First-principles data

According to RPBE on rescaled r2SCAN geometries, a free-standing 0.88 nm thick (100) film of TaN (space group Fm-3m) (4-layer slab) (remark: this method missed its lab check on elements' work functions) has a work function of 2.89 eV.
According to r2SCAN on HSE06 geometries, a Ge–O defect pair (Ge_La–O_i) in hexagonal La2O3 (space group P-3m1) (charge 0, spin 1/2, about C1 symmetry, nucleus: La with 7 O at 2.36 to 2.72 Å, 2.49 Å from the atom with the most spin) (remark: this charge is never the stable one) has a spin-up minus spin-down electron count in the atom's Voronoi cell of 0.018 electrons.
According to PBEsol, Pt_2/TiO2(110) (rutile, clean surface) (lowest total energy among the structures sampled, no cluster-surface reaction) (remark: the same calculation in r2SCAN+rVV10 missed its lab check; the program warned about an electronic state; depends on the slab's thickness) has a cluster binding energy per atom with respect to atoms in vacuum (> 0 if bound) of 3.55 eV.
According to r2SCAN, a Si–vacancy defect pair (SiC–VC) in 4H-SiC (minimum-energy configuration at every charge state) (remark: not checked against measurements) has a trap level E_t − E_v (+2/+1) of 0.84 eV, a ∂(ε(+2/+1) − E_VBM)/∂P of -7 meV/GPa and a pressure coefficient of the depth of the (+2/+1) charge transition level below the conduction band edge of 9 meV/GPa.
According to LAK ΔSCF on r2SCAN geometries, an O atom (of a hydroxyl; neighbours Ga at 1.88 Å (which has 4 O), Zn at 1.94 Å (4 O); H at 0.981 Å; 0.98 Å from the defect) at interstitial H (charge +1; as a hydroxyl; nearest metals Zn at 2.3 Å, Zn at 2.3 Å, Ga at 2.4 Å, Zn at 2.5 Å and Ga at 3.0 Å) in amorphous Ga-Zn-O with Ga:Zn = 1:1 (remark: a learned potential made the glass; without the cell's charged background, about 0.2 eV higher per unit of positive charge) has a ΔE_B(O 1s) with respect to the pristine-film O average of 1.77 eV.
At the HISS level, the N_Si–H complex near the Si(001)/HfO2 interface (interface 1 (HfO2 on the upper Si(001) face), 2.1 Å into the Si) (remark: one site in one model; one charge is only metastable; includes a wider rearrangement of the stack; its depth differs with its charge; the same calculation in HSE06 missed its lab check) shows a +1/0 trap level above the silicon valence band edge of -0.20 eV.
At the HSE06 level, a Nb–H defect pair (Nb_Hf–H_i) in baddeleyite-type HfO2 (charge +1, spin 1/2, about C1 symmetry, nucleus: Nb with 7 O at 2.05 to 2.20 Å and 1 H at 2.33 Å, part of the defect and with the most spin) (remark: not checked against measurements) shows a C_Q(⁹³Nb) of -82.6 MHz and an electric field gradient asymmetry parameter of 0.50.
At the CCSD(T)//ωB97X-D3(BJ) level, the ligand redistribution Hf(CH3)2F2(g) + Al(CH3)3(g) → Hf(CH3)3F(g) + Al(CH3)2F(g) (remark: not checked against measurements) shows an enthalpy of reaction at 298 K of 31.7 kJ/mol.
At the rev-vdW-DF2 level, SiFN(CH3)2(ads) → N(CH3)2(ads) + SiF(ads) on NiSi(010) (Ni–Si termination, axis order b < a < c) (remark: not checked against measurements) shows a surface reaction energy ΔE, each adsorbate in its own cell of 0.16 eV.
According to r2SCAN molecular dynamics, the recoil ejection of HF from the surface of α-cristobalite SiO2(101), 4.9 nm⁻² F, + 4.9 nm⁻² HF (outward-normal kick to the whole HF, not covalently bound, F 1.21 Å below the topmost atom, 1.63 nm² surface cell at 0 K) (remark: not checked against measurements; may be off, as the trajectory didn't conserve energy well) has an estimated outward kinetic energy of the ejected HF after a recoil of 1.106 eV of 0.02 eV.
At the r2SCAN level, a V_O–N complex near the SiO2/polar Al0.25Ga0.75N interface (1.0 Å into a-SiO2 from interface 1, where SiO2 meets the metal-polar (0001) face of Al0.25Ga0.75N) (remark: one site in one model; includes a wider rearrangement of the stack; not checked against measurements) shows a nitrogen binding energy (positive when bound, relative to the free atom) for a charge-conserving reaction at q = +2 of 2.91 eV, a binding energy relative to an isolated N atom (positive if bound) with the Fermi level at the valence band maximum of Al0.25Ga0.75N of 2.91 eV and a binding energy with respect to free atomic nitrogen for a mid-gap Fermi level in Al0.25Ga0.75N (positive means favourable) of 4.83 eV.
According to rev-vdW-DF2, the elementary step CH3OH* → CH2OH* + H* on O-covered Mo(110) with 8.0 preadsorbed O atoms per nm² (slab area 1.12 × 10⁻¹⁴ cm² per cell) (remark: this method missed its lab check on clean surfaces' barriers) has a barrier height from the adsorbed reactant to the transition state of 1.13 eV, an activation energy of the reverse reaction from the separately adsorbed products of 1.10 eV and a change in apparent activation energy relative to the clean surface, both measured from the gas phase of 0.36 eV.
According to r2SCAN, Ni_i migration in HfB2 (space group P6/mmm) has a Bader charge on Ni at the saddle point of -0.58 e, a m_Ni at the TS of 0 μB, a defect relaxation volume in the saddle-point configuration of 17.3 Å^3, a minimum Ni-B distance at the transition state of 1.93 Å and a minimum Ni-Hf distance at the transition state of 2.04 Å.
At the PBE0-D3(BJ)/SMD//B3LYP-D4 with 12 explicit outer waters level, the aqueous complex-formation reaction Co(C5H7O2)(H2O)4⁺ + C5H7O2⁻ = Co(C5H7O2)2(H2O)2⁰ + 2 H2O (ligand, in any protonation state: acetylacetonate) (remark: the same calculation in ωB97M-V/SMD missed its lab check; the method's mean absolute error on like measurements is 3.3 log units) shows a base-10 logarithm of the binding constant K at 25 °C of 9.1.
According to ωB97M-V/SMD//B3LYP-D4, HF attack on a Si(GeH3)(OH)2-GeH3 cluster representing SiGe with Si–Ge bond rupture in aqueous medium (4 extra explicit H2O, [etchant] = 1 M, associative pathway) (remark: this method missed its lab check; ωB97M-V's barriers for Ge and SiGe are far above those from measured etch rates) has a gas-phase electronic contribution to ΔG‡ at 25 °C of -8.5 kJ/mol, a ΔΔG‡_solv (continuum model, 25 °C) of -7.6 kJ/mol, a zero-point component ΔE_ZPE of the Gibbs activation energy at 25 °C of 8.6 kJ/mol, a thermal enthalpy term ΔH‡_therm of the Gibbs energy of activation at 25 °C of -3.9 kJ/mol and a -TΔS term in the Gibbs free energy barrier at 25 °C of 64.3 kJ/mol.
At the PBEsol ΔSCF on r2SCAN+rVV10 geometries level, a Cl atom (bonded to Ta; Cl-Ta 2.25 Å) of intact adsorbed TaCl5 on bare Si0.5Ge0.5(100), with buckled dimers (p(2×2)) (coverage 0.82 per nm²) (remark: its lab check passed, but had no case like this; one random arrangement of the alloy; partly dissociated, with a bond stretched by over 18%; less sure, as electrons probably drifted into a level that the hole pulls down) shows an E_B(Cl 2p3/2) (adsorbate-free surface E_vac = 0, calibrated to one experimental line) of 204.59 eV.
According to LAK on r2SCAN geometries, an O atom (bonded to 2 Ga and 1 Zn; 3.46 Å from the defect) at an O vacancy (charge +2; the missing O was bonded to 1 In, 1 Ga and 2 Zn; nearest metals Zn at 1.5 Å, Ga at 2.3 Å, In at 2.4 Å, Ga at 3.2 Å and Zn at 3.3 Å) in low-density amorphous InGaZnO4 (5.53 g/cm³) (remark: such values missed their lab check; a learned potential made the glass) has a ¹⁷O quadrupolar coupling constant C_Q of 4.64 MHz.
According to r2SCAN ΔSCF, an Y–H defect pair (Y_Zr–H_i) in monoclinic ZrO2 (charge 0, atom: Y with 7 O at 2.16 to 2.36 Å and 1 H at 2.73 Å, part of the defect) (remark: such values missed their lab check, which had only other elements) has an Y 3d core-level binding energy shift relative to substitutional Y on the Zr site in charge state -1 of 0.37 eV, an initial-state contribution to the Y 3d core-level shift relative to substitutional Y on the Zr site in charge state -1 of 0.35 eV and a final-state contribution to the Y 3d core-level shift relative to Y on the Zr site in charge state -1 of 0.02 eV.
According to r2SCAN+rVV10, an isolated P atom on free-standing pristine single-layer 1H-WS2 (at the point of landing) has a distance from the midplane of the sheet of 3.56 Å, a Bader charge on P of 0.30 e, an on-site magnetic moment of P within the PAW radius of 0.36 μB, a closest P···S contact distance between guest and sheet of 2.02 Å, a maximum displacement d_max of any atom in the sheet of 0.04 Å and a M_tot (spin) of 1 μB.
At the r2SCAN + T-matrix and Boltzmann transport level, vanadium replacing Al in corundum (Al2O3) (defect conc. 1E20/cm³, zero charge, 2 unpaired e⁻, directional avg.) (remark: this method missed its lab check; leaves out scattering by the defect's spin or reorientation) shows a lattice thermal conductivity κ_L at 300 K in the mass-only approximation for defect scattering of 37.2 W/(m K) and a phonon thermal conductivity at 300 K with defect-induced force-constant changes but no mass difference of 37.9 W/(m K).
At the r2SCAN on HSE06 geometries level, an Al–Si defect pair (AlGe–SiGe) in alpha-quartz GeO2 (charge +1, spin 1, about C1 symmetry, nucleus: O with 1 Si at 1.60 Å and 1 Ge at 1.76 Å, 4.94 Å from the atom with the most spin) (remark: in a test radical the isotropic part was over 25% off the all-electron value) shows a ¹⁷O hyperfine coupling (A_xx + A_yy + A_zz)/3 of -5.29 MHz and an anisotropic part b of the ¹⁷O hyperfine interaction (A∥ = a_iso + 2b) of -6.78 MHz.
According to PBE0-D3(BJ)/SMD//B3LYP-D4, hydrolysis of the In–P bond in the InP cluster model In(OH)2(H2O)-PH2 by H2O in aqueous solution (1 further explicit water, in pure water, hydrolysis) (remark: this method missed its lab check; includes the metal's uptake of water; the metal may hold too few waters) has a Gibbs free energy of TS2 (In–P bond cleavage) relative to the separated reactants at 25 °C of 62.0 kJ/mol.
According to ωB97M-V/SMD//B3LYP-D4 with no outer waters, the aqueous-phase ligand substitution step [Sn(H2O)5]²⁺ + NH3 ⇄ [Sn(NH3)(H2O)4]²⁺ + H2O (remark: this method missed its lab check; the method's mean absolute error on like measurements is 9.3 log units) has a base-10 logarithm of the binding constant K at 25 °C of 5.8 and a standard Gibbs free energy of reaction at 25 °C of -33.1 kJ/mol.
At the finite-field PBEsol level, those unreacted Si-H bonds that were held in place (6 per cell) around the step GeCl4(g) → GeCl3* + Cl* (at two bonded surface atoms (bare Si and bare Si)) on Si(110) covered with hydrogen except at the reacting site (computational cell 1.3 nm² in area) (remark: not checked against measurements; the product may have lower forms; each bond is taken as a local mode) shows a post-reaction IR intensity summed over their stretching modes, with the field perpendicular to the surface of 18 km/mol.
According to PBEsol on r2SCAN geometries, an additional Ag atom dissolved in a-SiC:H (42% H) (for q = 0, averaged over cells with only the lowest-energy site of each counted) (remark: not checked against measurements; the glass is a bond-switching model) has an incorporation energy with respect to bulk Ag of 2.24 eV and an incorporation energy relative to an isolated Ag atom of -0.85 eV.
At the ωB97X-D3(BJ) level, the reactant complex of the gas-phase ligand exchange Hf(N(CH3)2)3Cp + AlH3 → HfH(N(CH3)2)3 + AlH2Cp (singlet) shows an entropy relative to the separated reactants at 298 K and 1 bar of -191.4 J/(mol K), a d(Hf–Al) of the additional bond between the reactants of 3.03 Å, a Hf-Al MBO (additional reactant–reactant bond) of 0.21, a d(N–Al) of the additional bond between the reactants of 1.92 Å, a N-Al MBO (additional reactant–reactant bond) of 0.66 and a Hirshfeld charge of the first reactant fragment of 0.17 e.
According to HSE06 on r2SCAN geometries, an In atom (bonded to 5 O; 3.04 Å from the defect) at interstitial H (charge +1; as a hydroxyl; nearest metals Zn at 2.6 Å, In at 2.7 Å, In at 3.0 Å, In at 3.0 Å and In at 3.0 Å) in amorphous In-Ga-Zn oxide (In:Ga:Zn = 2:1:1) (remark: such values missed their lab check, which had only other elements; a learned potential made the glass; includes a lasting rearrangement of the glass) has a ¹¹⁵In nuclear quadrupole coupling constant (C_Q) of 191 MHz.
At the r2SCAN+rVV10 level, the etch step (*N)2SiF2 + HCl(g) + NH3(g) → (*N)SiClF2 + *NH + NH3(g) (HCl breaking the Si-N back bond, with NH3 as the proton's relay; once the site has reacted with 1 HF; the site also has a dative bond to *NH2) on (0001)-oriented β-Si3N4 covered by NH2 and NH species at respective areal densities of 6.0 and 6.0 per nm² (simulation box with 1.50 nm² in-plane area) (remark: not checked against measurements; a proton is already shared or passed in the adsorbed state) shows a total binding energy of the two coadsorbed reactants relative to the free molecules and surface (negative if bound) of -1.71 eV.
At the HISS level, an O vacancy with added 2 H near the interface of SiO2 on Si(001) (model 2) (at a depth of 0.8 Å in the Si from interface 1) (remark: one site in one model; a metastable level in HSE06; the same calculation in HSE06 missed its lab check) shows a +2/+1 trap level above the silicon valence band edge of 0.42 eV.
At the LC-ωPBE-D3(BJ)/SMD//B3LYP-D4 with no outer waters level, the aqueous conversion of [Hf(C9H6NO)(OH)(H2O)5]²⁺ (dodecahedral, singlet, ligand bound by 1 phenolic O and 1 ring N) to [Hf(C9H7NO)(OH)2(H2O)4]²⁺ (capped trigonal prismatic, singlet, ligand bound by 1 phenolic O, protonated at ring N) (balanced by liquid water; ligand, in any protonation state: 8-hydroxyquinolinate) (remark: not checked against measurements) shows a standard-state Gibbs free energy change (25 °C) of 1.0 kJ/mol.
At the TASK level, a silicon vacancy near the interface between SiO2 and Si0.75Ge0.25(001) strained to the Si lattice (depth in Si0.75Ge0.25 = 2.2 Å relative to interface 1, first-shell neighbours 1×Ge, 3×Si) (remark: one site in one model; includes a wider rearrangement of the stack; the carrier is trapped on other atoms nearby; its rebonding leaves an atom further out short of a bond; not converged with the cell's size; the same calculation in HSE06 missed its lab check) shows an effective correlation energy U for defect charge q = -1 of 0.54 eV.
At the vdW-DF2 level, DMAS on bare Ru(10-10) (coverage 1.09 per nm², reacted: split into SiC2H6N (on Ru) and 3 × H (on Ru), 3 Si-H bonds opened) (remark: the same calculation in r2SCAN+rVV10 missed its lab check) shows an adsorption energy with surface reaction, referenced to the gas-phase molecule (exothermic negative) of -2.50 eV.